Crystal; Method; Result
the asymmetric 14.6° tilt grain boundary about [0001], (5 -9 4 0)/(1 -3 2 0) in hcp Ru; r2SCAN; "interface excess volume per area 0.21 angstrom; shortest Ru–Ru interatomic distance 2.38 angstrom"
asymmetric 22.6° grain boundary (13 -11 3)/(7 13 -9) (Σ13) in fcc Ir; r2SCAN; "interface excess volume per area 0.31 angstrom; shortest Ir–Ir interatomic distance 2.43 angstrom"
asymmetric 38.8° grain boundary (-8 -11 10)/(16 -5 -2) (Σ95) in fcc Cu; r2SCAN; "interface excess volume per area 0.25 angstrom; shortest Cu–Cu interatomic distance 2.27 angstrom"
asymmetric 35.4° grain boundary (1 -4 1)/(-11 -4 5) (Σ27) in CsCl-type RuAl; r2SCAN; "interface excess volume per area 0.39 angstrom; shortest Al–Al interatomic distance 2.59 angstrom; shortest Al–Ru interatomic distance 2.34 angstrom; shortest Ru–Ru interatomic distance 2.50 angstrom"